With r²SCAN, we obtain for FeCuAl2 [P4/mmm] a volume dependence of the magnetic moment, ∂ln m/∂ln V of 3.00 and a bulk modulus of 135 GPa.

With r2SCAN+rVV10 shifted to the HSE06 gap, we obtain for MgCl2·10H2O [C2/m] an index of refraction for 589 nm light polarized perpendicular to the bc-plane of 1.53, a refractive index for 589 nm light polarised parallel to the c-axis of 1.54 and an index of refraction along b at a wavelength of 589 nm of 1.56.

With r²SCAN, we obtain for YRhPtSi2 [P4/nmm, tetragonal] a ΔE_f of -1.2 eV/atom.

With r²SCAN, we obtain for NiAgZn2 [P4/mmm, tetragonal] a bulk modulus of 126 GPa.